Calculated properties

crystal, space group, case, functional, remark, result
Ru(C6H6)(chd)* dissociation to Ru(C6H6)* + chd* on the (0001) surface of ruthenium, -, "chd: 1,3-cyclohexadiene", harmonic transition-state theory on RPBE//rev-vdW-DF2, "the path may rise further; only an estimate, as no saddle converged", "log10 of the backward rate constant in s⁻¹ (300 °C, per site at unit coverages) -16.2; log10 of the reaction probability per collision from the gas (300 °C) -20.1"
SiO2/4H-SiC(11-20) stack, -, O atom (bonded to 2 Si at 1.63 to 1.64 Å with an angle of 138°; 2.7 Å from the defect's centre; 3.7 Å into the amorphous SiO2 from the interface) at interstitial C (charge 0; 4.7 Å into the amorphous SiO2 from the interface) in a stack, HSE06 ΔSCF, atoms' shifts narrowly missed their lab check; one small model of the interface, core-level O 1s binding-energy shift (relative to the same atom without the defect) -0.14 eV
amorphous-phase AlOF, -, "reaction Al* + F* + Si(CH3)3(OCH3)(g) → Al(OCH3)* + SiF(CH3)3(g) at a top Al atom (originally bonded to 4 F and 2 O), in a rebuilt form of the surface, 1.39 nm² cell", r²SCAN+rVV10, not checked against measurements; one site of one small amorphous model, reaction energy of the ligand's uptake -0.46 eV
C, Fd-3m, "Y on C's site, neutral, 1 unpaired electron", DFT-PBEsol, "from a small supercell, whose images affect the defect strongly; rough, as its distortion may be an artifact of one k-point", distance from Y to C (the nearest C) 1.93 Å; distance from Y to C (the 2nd nearest C) 1.94 Å; distance from Y to C (the 3rd nearest C) 1.97 Å; distance from Y to C (the 4th nearest C) 2.07 Å
Ru substitution for Si at the (112)[1-10] symmetric tilt GB in C11b-type MoSi2, -, "substituting for Si 2.8 Å from the boundary plane, one solute atom per 0.82 nm²", DFT-r2SCAN, not checked against measurements, segregation energy from a substitutional site in bulk MoSi2 (negative if bound) -1.19 eV
polar Pca2₁ ZrO2 with cation-site fractions of 3.12% Ca and 6.25% Ta, -, "stress-free, one quasi-random Zr29Ta2CaO64 cell", r²SCAN+rVV10, not checked against measurements, Hill bulk modulus 206 GPa; Hill shear modulus 107 GPa
(0001) face of bare cobalt, -, "ordered monolayer of the sulfonic acid C4H10O3S (R-SO3H → RSO3* + ½ H2, R = butyl), 4.76 molecules per nm², 1 per cell", optB88-vdW on rev-vdW-DF2 geometries, not checked against measurements; uncertain by about 0.2 μB, change in the ferromagnetic slab's spin moment on coating 0.0 μB per molecule
gaseous CF2⁻, -, "doublet, anion of: difluorocarbene", ωB97X-D3(BJ), -, zero-point energy 0.133 eV
InGaZnO4 (amorphous), -, "O atom (bonded to 2 In and 1 Ga at 1.81 to 2.32 Å), defect-free, quenched sample 5", HSE06 on r²SCAN geometries, such values missed their lab check; a learned potential made the glass, quadrupole coupling C_Q of ¹⁷O -5.01 MHz
CCCCC adsorbed on Si-terminated MnP-type RhSi(011) (axes b < a < c), -, -, RPBE//rev-vdW-DF2, the same calculation in rev-vdW-DF2 missed its lab check, formation energy (against CH4(g) and H2(g)) 11.53 eV
diamond cubic Si, -, "substitutional In impurity neighboring a Si self-interstitial, charge 0, spin 1/2, about Cs symmetry, nucleus: Si with 3 Si at 2.34 to 2.35 Å and 1 In at 2.59 Å, 2.94 Å from the atom with the most spin", PBEsol on HSE06 geometries, probably depends on the cell's size; the isotropic part lacks core polarization, isotropic ²⁹Si hyperfine coupling a -19.8 MHz; axial ²⁹Si hyperfine coupling b (A∥ = a + 2b) -2.52 MHz
the gas-phase dissociation InEt2(hmds) → InEt(hmds) + C2H5, -, hmds: bis(trimethylsilyl)amido, ωB97M-V//ωB97X-D3(BJ), not checked against measurements, bond dissociation energy at 0 K 2.51 eV
regular In-O bond near the a-Al2O3/a-In3GaZn2O8 interface, -, "1.7 Å into the amorphous In3GaZn2O8 from interface 1, total charge 0, reaction: among the atoms of In-O + HF, a step that breaks In-O, Zn-O, O-Al and O-H and forms Ga-F, In-O, In-O and O-H", HISS, one path at one site in one model; a more direct path may be much lower; not checked against measurements, forward barrier 0.58 eV; reverse barrier 1.60 eV
the fcc Cu(111) / Y-terminated C15 Al2Y(111) junction, -, "listed from the bottom up, matched at 19:4 surface cells, strained by up to 0.4%, each crystal's close-packed rows turned from the last one's by 23°", DFT-PBEsol, the same calculation in r2SCAN missed its lab check; an idealized interface, work of adhesion (between the lower Cu and the upper Al2Y) 2.69 J/m²
anatase TiO2 with 1 Te for Ti in 8 formula units, -, "stress-free, space group P-42m, the ideal anatase cell's axes a ≤ b", DFT (LDA), not checked against measurements; functionals disagree on whether it's polar; includes local shifts around the defects, ionic polarization from formal charges 0.0 μC/cm²
gas-phase ion-pair formation e⁻ + iPrOH → CH3CH(CH2)OH⁺ (rearranged) + H⁻ + e⁻, -, parent molecule: isopropanol, ωB97M-V//ωB97X-D3(BJ), not checked against measurements, thermochemical threshold energy at 0 K 9.22 eV
electron ionization of gaseous RhH(CO)4 with neutral loss of RhH(CO)3 to leave CO⁺ and 2 free electrons, -, -, r²SCAN-D4//ωB97X-D3(BJ), not checked against measurements, thermochemical threshold energy at 0 K 14.85 eV
rock-salt ZrN(001) / hcp Ru(0001) junction, -, "listed from the bottom up, matched at 3:5 surface cells, strained by up to 1.1%, each crystal's close-packed rows turned from the last one's by 14°", DFT-r2SCAN, an idealized interface, interlayer spacing (between the lower ZrN and the upper Ru) 2.46 Å; shortest N-Ru distance (between the lower ZrN and the upper Ru) 2.30 Å; shortest Zr-Ru distance (between the lower ZrN and the upper Ru) 2.54 Å
oxygen-vacancy–nitrogen complex near the interface of an amorphous Al2O3 film on amorphous InGa3Zn2O8, -, 0.3 Å into the amorphous InGa3Zn2O8 from interface 1, TASK, one site in one model; a metastable level in HSE06; the glass itself may hold the carrier; the same calculation in HSE06 missed its lab check, transition level above valence band of amorphous InGa3Zn2O8 (+1/0) 0.39 eV
β-Si3N4, -, "Fe substitutional on Si, charge -1, spin 5/2, about Cs symmetry, nucleus: N with 2 Si at 1.68 Å and 1 Fe at 1.89 Å, 1.89 Å from the atom with the most spin, mean of 2 alike", DFT-HSE06, -, principal ¹⁴N hyperfine value (smallest in size) 2.26 MHz; principal ¹⁴N hyperfine value (middle in size) 3.89 MHz; principal ¹⁴N hyperfine value (largest in size) 5.24 MHz; core-polarization part of the isotropic ¹⁴N hyperfine coupling -1.42 MHz
initially bare m-HfO2(-111) after adsorption of 5.3 HF/nm², -, 1.31 nm² cell, r²SCAN+rVV10, "a rebuilt layer, which a real surface needn't reach", highest occupied level of the slab (relative to vacuum) -6.81 eV; lowest unoccupied level of the slab (relative to vacuum) -2.37 eV
"bare Ge(100), with buckled dimers (p(2×2))", -, "reaction MoO2Cl2 → MoO2Cl* + Cl* (dissociative adsorption), 1.28 nm² cell", r²SCAN+rVV10, -, Mo-Ge distance at the transition state (a bond that the reaction forms) 2.59 Å; Cl-Ge distance at the transition state (a bond that the reaction forms) 2.40 Å; Mo-Cl distance at the transition state (a bond that the reaction breaks) 2.72 Å; lower bound on the transition state's imaginary frequency 59 cm-1
"slab model of the tetragonal ZrO2 (001) surface (P42/nmc, free-standing, 6 cation layers)", -, "indexed on a 3.6 × 3.6 × 5.2 Å cell, at -3% biaxial strain, bare", one-shot HSE06 on r²SCAN+rVV10 orbitals and geometries, not checked against measurements; the k-mesh can miss a band edge, ionisation energy (mean of both faces) 8.76 eV; electron affinity (mean of both faces) 3.31 eV; computed band gap (counting any surface states) 5.45 eV
gas-phase dissociative electron attachment e⁻ + TeCl(NEtMe) → TeCl + NEtMe⁻, -, -, PBE0-D3(BJ)//ωB97X-D3(BJ), not checked against measurements, thermochemical threshold energy at 0 K 1.40 eV